Computed values

According to HSE06@PBE, MgZn5Se6 (space group P3m1) has a theoretical Eg^dir of 2.638 eV.

According to DFT (PBEsol), Ta2CAl (space group R-3m) has an average volume per atom of 14.4 Å3/atom.